DFT results

When adsorbed CH₃CHC(O)CHCCHC on Ru(0001) is calculated with optB88-vdW//rev-vdW-DF2 (remark: the same calculation in rev-vdW-DF2 missed its lab check), the formation energy (against CH4(g), H2O(g) and H2(g)) is 5.92 eV.
We ran ωB97M-V//r²SCAN+rVV10 on the reaction SiCl2(g) + H* → SiHCl2* (insertion in a surface bond) at a surface Si atom on H/Si(001)-(2×1) with ε∥ = −3.0% (2.22 nm² cell) (remark: not checked against measurements) and found that its adsorption energy before reaction (negative if bound) is -0.44 eV and its reaction energy (from the separated reactants to the product) is -1.78 eV.
When dissociation of adsorbed CNH₂ into CNH* and H* on Si-terminated t-MoSi₂(112) (tetragonal) is calculated with optB88-vdW//rev-vdW-DF2 (remark: not checked against measurements), the reaction energy (each species adsorbed separately) is -0.17 eV.
When SiHF₂(a) → SiHF(a) + F(a) on the Mo(111) facet is calculated with RPBE//rev-vdW-DF2, the activation barrier from the adsorbed reactant is 0.32 eV.
When wurtzite GaN with Sc on 25% of the cation sites, with the dopants filling adjacent basal planes in turn (stress-free, Ga36Sc12N48 cell, single domain) is calculated with HSE06 (remark: the same calculation in r2SCAN+rVV10 missed its lab check), the piezoelectric constant d33 is 3.6 pm/V, the piezoelectric constant d31 is -1.6 pm/V, the piezoelectric constant d15 is -6.5 pm/V and the piezoelectric constant d33,f of a clamped film (along c) is 2.48 pm/V.
When the gas-phase dissociation TaF4(SMe)⁻ → TaF3(SMe)⁻ + F is calculated with ωB97M-V//ωB97X-D3(BJ) (remark: not checked against measurements), the dissociation energy at 0 K is 5.76 eV.
When Ni(Me-amd)2 adsorbed on Al/Ni-terminated NiAl(110) precovered with 4.9 CN per nm² (1.64 nm² cell, Me-amd: N,N'-dimethylacetamidinate) is calculated with r²SCAN+rVV10//rev-vdW-DF2 (remark: the same calculation in rev-vdW-DF2 missed its lab check on clean surfaces; it binds differently on the clean surface), the change in adsorption energy from the clean surface (positive if weaker) is 0.11 eV.
When a Na interstitial defect (Naᵢ) in β-Ga₂O₃ is calculated with HSE06, the distance from the Na atom to its nearest neighbour, O (charge +1) is 1.96 Å.
When an In atom (bonded to 5 O; 2.97 Å from the defect) at an O vacancy (charge +2; the missing O was bonded to 1 Ga and 2 Zn; nearest metals Ga at 2.5 Å, Zn at 2.8 Å, Zn at 2.9 Å, In at 3.0 Å and Ga at 3.7 Å) in InGaZnO₄ in a low-density amorphous state at 4.75 g/cm³ is calculated with LAK on r²SCAN geometries (remark: such values missed their lab check, which had only other elements; a learned potential made the glass), the quadrupole coupling C_Q of ¹¹⁵In is -177 MHz.
We ran B2GP-PLYP-D3(BJ)//ωB97X-D3(BJ) on the dissociative (e,2e) ionization of gas-phase Co(CO) to Co⁺ and neutral CO (remark: not checked against measurements) and found that its thermochemical threshold energy at 0 K is 8.42 eV.
We ran LDA on rock salt AlN with Er on 50% of the cation sites (stress-free, one quasi-random Al24Er24N48 cell) (remark: the same calculation in r2SCAN+rVV10 missed its lab check) and found that its energy relative to the wurtzite phase is 134.1 meV per formula unit.
We ran r2SCAN on slip by 1/3[11̄00] on the (0001) plane in Y (No. 194) (remark: not checked against measurements) and found that its unstable stacking fault energy (relaxed only along the normal) is 198 mJ/m², its fraction of the slip at the energy's maximum (relaxed only along the normal) is 0.6, its greatest restoring stress (relaxed only along the normal) is 2.55 GPa and its fault energy after the whole slip (relaxed only along the normal) is 140 mJ/m².
We ran PBEsol on the solute Ag on the (111) surface of Pt (Fm-3m) (unreconstructed, with the B step (close-packed, with a triangular microfacet), on the vicinal (332) surface with terraces 12.8 Å wide, one Ag per 8.3 Å of step, with Ag attached to the step as an adatom) (remark: converged only to about 0.04 eV) and found that its change in the work function from the clean surface's is -0.23 eV.
We ran LC-ωPBE-D3(BJ)/SMD//B3LYP-D4 on Ga–O scission by H₃PO₄(aq) in a cluster model of In, Ga, Zn or Sn oxide such as IGZO or ITO (Ga(OH)₂(H₂O)–OSn(OH)₃) (3 further explicit waters, etchant at 1 mol/L, a path on which the metal first binds the new group) (remark: this method missed its lab check; no saddle was found, so a constrained structure stands in for it; includes the metal's uptake of water; the metal may hold too few waters; forms with a further bridge, which can be much lower, were left out) and found that its Gibbs energy of the second transition state relative to the separated reactants (Ga-O breaks, 25 °C) is -52.1 kJ/mol.
When an O atom (bonded to 4 In; 2.67 Å from the defect) at an O vacancy holding two H (charge +2; as one H on metal and a hydroxyl; the missing O was bonded to 3 In; nearest metals In at 2.0 Å, In at 2.3 Å, In at 2.6 Å, In at 2.9 Å and In at 3.3 Å) in amorphous In-Ga-Zn oxide (In:Ga:Zn = 5:1:6) is calculated with LAK on r²SCAN geometries (remark: such values missed their lab check; a learned potential made the glass), the quadrupole coupling C_Q of ¹⁷O is 2.36 MHz.
When CCHCHCHCHO* + O* → CCHCHCHCO* + OH* on Rh(211) is calculated with RPBE//rev-vdW-DF2 (remark: not checked against measurements), the reaction energy (each species adsorbed separately) is -0.41 eV.
We ran r2SCAN on a free-standing [100] nanowire (d = 0.44 nm) of NbAs (No. 109) (3 atoms per repeat, as NbAs2) (remark: magnetic here, unlike the bulk, perhaps spuriously) and found that its density of states at the Fermi level is 0.632 states/(eV atom).
We ran LDA on zinc blende GaN with Mg on 4.17% of the cation sites and Hf on 4.17% of the cation sites (stress-free, one quasi-random Ga44Mg2Hf2N48 cell) (remark: not checked against measurements) and found that its lattice constant a is 4.483 Å.
When the gas-phase dissociative electron attachment e⁻ + P(OMe)3 → P(OMe)2 + OCH3⁻ is calculated with ωB97M-V//ωB97X-D3(BJ) (remark: not checked against measurements), the thermochemical threshold energy at 0 K is 2.48 eV.
When Ti at the coincidence interface of Mo(110) with Si-terminated 3C-SiC(111) (one solute atom per 0.84 nm², matched at 6:5 surface cells, rotated by 19.5°, SiC strained by 2.3% and 0.2%) is calculated with r2SCAN (remark: not checked against measurements; an idealized interface, with no sites tried inside the SiC), the segregation energy from a substitutional site in bulk Mo (negative if bound) (most stable site) is -0.19 eV.
When a Zn atom (with a share of the trapped electrons; neighbours O at 1.99, 2.04 and 2.05 Å; nearest metal Zn at 2.37 Å; 2.03 Å from the defect) at interstitial H (charge -1; as a hydroxyl; nearest metals Zn at 2.0 Å, Zn at 2.2 Å, Zn at 2.6 Å, In at 2.6 Å and Zn at 2.7 Å) in amorphous In-Zn mixed oxide with a molar In-to-Zn ratio of 1:3 is calculated with LAK on r²SCAN geometries (remark: such values missed their lab check; a learned potential made the glass; it may ionize in a larger cell; metals trap two of the electrons, and in HSE06 such forms are almost never as stable as charge +1), the quadrupole coupling C_Q of ⁶⁷Zn is 18.2 MHz and the field-gradient asymmetry η is 0.38.
When a P atom occupying a Si lattice site (P_Si) in CaF2-type CoSi₂ is calculated with PBEsol (remark: not checked against measurements), the relaxation volume is -1.2 Å³, the slope of the formation energy with tensile biaxial strain in the (001) plane is 11 meV/% and the slope of the formation energy with tensile strain under uniaxial stress along [100] is 3 meV/%.
When [TaO(OH)₃(H₂O)₂](aq) + C₄H₇NO₄ ⇌ [Ta(C₄H₅NO₄)(OH)₃](aq) + 3 H₂O (ligand, in any protonation state: iminodiacetate) is calculated with PBE0-D3(BJ)/SMD//B3LYP-D4 with no outer waters (remark: not checked against measurements, and ωB97M-V/SMD's mean absolute error on binding constants is 8.1 log units), the log10 of the equilibrium constant at 25 °C is 14.4.
We ran transition-state theory on HSE06-D3(BJ)//r²SCAN+rVV10 on the reaction SiH3Cl(g) → SiH3* + Cl* (dissociative adsorption) at two neighbouring top atoms (bare C and bare C) on otherwise H-covered 4H-SiC(000-1) (0.98 nm² cell) (remark: r2SCAN+rVV10 missed its lab check on barriers; a spin crossing wasn't calculated; its electronic state is in doubt) and found that its log10 of the rate of crossing the barrier in s⁻¹ (from the gas at 1 Torr, per free site, 1100 °C) is 2.1, its log10 of the rate of crossing the barrier in s⁻¹ (from the gas at 1 Torr, per free site, 1350 °C) is 2.3, its log10 of the rate of crossing the barrier in s⁻¹ (from the gas at 1 Torr, per free site, 1600 °C) is 2.4, its log10 of the rate constant of crossing the barrier in s⁻¹ (from the adsorbed state, 1100 °C) is 10.0 and its log10 of the rate constant of crossing the barrier in s⁻¹ (from the adsorbed state, 1350 °C) is 10.3.